Computed values

HSE06 hybrid DFT gives La on Hf's site next to a vacancy of O in monoclinic HfO2 [P21/c] (on the O site with 3 Hf neighbours at a mean 2.08 Å, net spin 1 μB at charge +2 and 0 μB at charge +1) (remark: from an extrapolated curve; such values missed their lab check) a structural relaxation energy of the q = +2 state from the atomic positions of the q = +1 state of 1.09 eV and a Huang–Rhys factor for lattice relaxation after the charge-state change +1 → +2, evaluated in charge state +2 of 37.